Formula; System; Functional; Remark; Electric quadrupole coupling constant C_Q of the O-17 nucleus [MHz]
amorphous InGaZnO4 of low density (4.75 g/cm³); O atom (bonded to 1 In, 1 Ga and 1 Zn at 1.81 to 2.15 Å), defect-free, quenched sample 7; r2SCAN with semicore states; "such values missed their lab check; a learned potential made the glass"; 5.07